| formula | system | functional | remark | result |
|---|---|---|---|---|
| one boron atom replacing a host atom 3.4 Å beneath the (100) face of ferromagnetic nickel | - | r²SCAN+rVV10 on rescaled rev-vdW-DF2 geometries | the same calculation in rev-vdW-DF2 missed its lab check on pure metals | incorporation energy of B in place of Ni (B supplied by gaseous BH₃ minus 3/2 H₂, removed atom added to the ferromagnetic Ni crystal) -0.20 eV; segregation energy E_seg with respect to the same type of site at a depth of 5.2 Å (negative if this site is favoured) 0.08 eV |
| MnP-type RhSi(011) slab with one Hf-for-Si substitution 2.6 Å from its Si-terminated surface | shortest axis b, longest axis c | rev-vdW-DF2 | this method missed its lab check on pure metals | substitution energy E_sub (Hf on the Si site, elemental solid reference states) 0.19 eV |
| In substituting for one Si atom at a depth of 0.5 Å in Si-terminated tetragonal WSi₂(112) | - | BEEF-vdW on rescaled rev-vdW-DF2 geometries | the same calculation in rev-vdW-DF2 missed its lab check on pure metals | substitution energy of In for Si (In referenced to gas-phase InH₃ minus 3/2 H₂, Si to solid Si) -1.67 eV; segregation energy E_seg with respect to the same type of site at a depth of 4.4 Å (negative if this site is favoured) -2.25 eV |
| Si-terminated CoSi₂(111) with one Co atom 3.8 Å below the surface replaced by Ta | structural relaxation displaces tantalum from the site | BEEF-vdW on rescaled rev-vdW-DF2 geometries | the same calculation in rev-vdW-DF2 missed its lab check on pure metals; the thin clean slab is slightly more stable with its upper planes slid | reaction energy for substituting Ta for Co, consuming solid Ta and forming ferromagnetic solid Co 2.20 eV |
| Au at an W site in a-WN | averaged over sites | DFT-r2SCAN | not checked against measurements; a learned potential made the glass | E_sub (vs. bulk Au and bulk W) 2.42 eV |
| Mg-doped Cu(100) (one substitutional dopant, site 3.6 Å below the surface) | - | rev-vdW-DF2 | this method missed its lab check on pure metals | substitution energy E_sub (Mg on the Cu site, elemental solid reference states) -0.14 eV; segregation energy E_seg with respect to the same type of site at a depth of 5.4 Å (negative if this site is favoured) -0.01 eV |
| I in place of one Rh atom 5.2 Å below the Rh(110) surface | - | r²SCAN+rVV10 on rescaled rev-vdW-DF2 geometries | the same calculation in rev-vdW-DF2 missed its lab check on pure metals | incorporation energy of I in place of Rh (I supplied by gaseous HI minus ½ H₂, displaced atom going to crystalline Rh) 2.42 eV |
| As in place of one Ru atom in the top plane of the Ru(0001) surface | - | RPBE on rescaled rev-vdW-DF2 geometries | the same calculation in rev-vdW-DF2 missed its lab check on pure metals | substitution energy of As for Ru (As referenced to gas-phase AsH₃ minus 3/2 H₂, Ru to solid Ru) -1.69 eV; segregation energy E_seg with respect to the same type of site at a depth of 4.2 Å (negative if this site is favoured) -2.17 eV |
| As_Si defect at a site 4.2 Å beneath the Ru/Si-terminated (110) surface of CsCl-structured RuSi | - | BEEF-vdW on rescaled rev-vdW-DF2 geometries | the same calculation in rev-vdW-DF2 missed its lab check on pure metals | substitution energy of As for Si (As referenced to gas-phase AsH₃ minus 3/2 H₂, Si to solid Si) 0.75 eV |
| As_Co in CoAl(110) (Al/Co-terminated, site depth 4.1 Å) | - | BEEF-vdW on rescaled rev-vdW-DF2 geometries | the same calculation in rev-vdW-DF2 missed its lab check on pure metals | incorporation energy of As in place of Co (As supplied by gaseous AsH₃ minus 3/2 H₂, removed atom added to the ferromagnetic Co crystal) 2.36 eV |
| Ge_Co defect 4.3 Å beneath the Co/Si-terminated (100) surface of CoSi | - | RPBE on rescaled rev-vdW-DF2 geometries | the same calculation in rev-vdW-DF2 missed its lab check on pure metals; the clean slab may be magnetic | reaction energy for substituting Ge for Co, consuming solid Ge and forming ferromagnetic solid Co 3.47 eV |
| K at an W site in a-W₂N | averaged over sites | DFT-r2SCAN | not checked against measurements; a learned potential made the glass; the glass settled further at some sites | E_sub (vs. bulk K and bulk W) 5.18 eV |
| Ge in place of one N atom 2.4 Å below the N-terminated ε-TaN(10-11) surface | - | rev-vdW-DF2 | this method missed its lab check on pure metals | substitution energy (Ge taken from solid Ge, N returned to gaseous NH3 minus 3/2 H2) 5.98 eV; segregation energy E_seg with respect to the same type of site at a depth of 4.8 Å (negative if this site is favoured) -0.44 eV |
| Zn substituting for one Si atom in the outermost atomic layer of Si-terminated IrSi(011) | shortest axis b, longest axis c | r²SCAN+rVV10 on rescaled rev-vdW-DF2 geometries | the same calculation in rev-vdW-DF2 missed its lab check on pure metals | substitution energy E_sub (Zn on the Si site, elemental solid reference states) 0.94 eV; segregation energy E_seg with respect to the same type of site at a depth of 4.5 Å (negative if this site is favoured) -0.81 eV |
| Ag in place of one Nb atom 1.2 Å below the Si-terminated NbSi2(10-12) surface | - | BEEF-vdW on rescaled rev-vdW-DF2 geometries | the same calculation in rev-vdW-DF2 missed its lab check on pure metals | substitution energy E_sub (Ag on the Nb site, elemental solid reference states) 2.02 eV; segregation energy E_seg with respect to the same type of site at a depth of 4.1 Å (negative if this site is favoured) -1.72 eV |
| Si-terminated TaSi₂(101̄2) with one Ta atom 0.8 Å below the surface replaced by Zn | structural relaxation displaces zinc from the site | BEEF-vdW on rescaled rev-vdW-DF2 geometries | the same calculation in rev-vdW-DF2 missed its lab check on pure metals | substitution energy E_sub (Zn on the Ta site, elemental solid reference states) 1.57 eV; segregation energy E_seg with respect to the same type of site at a depth of 4.2 Å (negative if this site is favoured) -2.18 eV |
| substitutional W atom in the topmost atomic layer of the stepped Ir(211) surface | - | r²SCAN+rVV10 on rescaled rev-vdW-DF2 geometries | the same calculation in rev-vdW-DF2 missed its lab check on pure metals | substitution energy E_sub (W on the Ir site, elemental solid reference states) -0.31 eV; segregation energy E_seg with respect to the same type of site at a depth of 4.6 Å (negative if this site is favoured) 0.77 eV |
| Sn in place of one Mo atom 5.2 Å below the Mo(111) surface | - | BEEF-vdW on rescaled rev-vdW-DF2 geometries | the same calculation in rev-vdW-DF2 missed its lab check on pure metals | substitutional defect formation energy with chemical potentials from solid α-Sn and solid Mo 1.11 eV |
| substitutional Pt at the Cu site 1.0 Å below the Al-terminated θ-CuAl₂(001) surface | - | r²SCAN+rVV10 on rescaled rev-vdW-DF2 geometries | the same calculation in rev-vdW-DF2 missed its lab check on pure metals | substitution energy E_sub (Pt on the Cu site, elemental solid reference states) -2.20 eV; segregation energy E_seg with respect to the same type of site at a depth of 3.5 Å (negative if this site is favoured) -0.30 eV |
| Zn_Si in NiSi(111) (Ni/Si-terminated, site depth 2.5 Å) | shortest axis b, longest axis c | r²SCAN+rVV10 on rescaled rev-vdW-DF2 geometries | the same calculation in rev-vdW-DF2 missed its lab check on pure metals | substitution energy E_sub (Zn on the Si site, elemental solid reference states) 0.79 eV; segregation energy E_seg with respect to the same type of site at a depth of 4.9 Å (negative if this site is favoured) 0.14 eV |
| substitutional Mg at the Al site 5.5 Å below the Al-terminated γ-TiAl(110) surface | indexed on the four-atom unit cell | rev-vdW-DF2 | this method missed its lab check on pure metals | substitution energy E_sub (Mg on the Al site, elemental solid reference states) 1.36 eV |
| Si in place of one Al atom 4.2 Å below the Al/Ni-terminated NiAl(110) surface | - | BEEF-vdW on rescaled rev-vdW-DF2 geometries | the same calculation in rev-vdW-DF2 missed its lab check on pure metals | substitution energy E_sub (Si on the Al site, elemental solid reference states) 0.42 eV |
| I_Mo defect 4.6 Å beneath the Si-terminated hexagonal MoSi₂(101̄1) surface | - | RPBE on rescaled rev-vdW-DF2 geometries | the same calculation in rev-vdW-DF2 missed its lab check on pure metals; metastable, as a structure with a displaced host atom lies lower | incorporation energy of I in place of Mo (I supplied by gaseous HI minus ½ H₂, displaced atom going to crystalline Mo) 7.84 eV |
| Ti replacing one Ni atom at a depth of 3.8 Å in Ni-terminated δ-Ni₂Si(100) | shortest axis b, longest axis c | BEEF-vdW on rescaled rev-vdW-DF2 geometries | the same calculation in rev-vdW-DF2 missed its lab check on pure metals; the clean slab may be magnetic | reaction energy for substituting Ti for Ni, consuming solid Ti and forming ferromagnetic solid Ni 0.58 eV |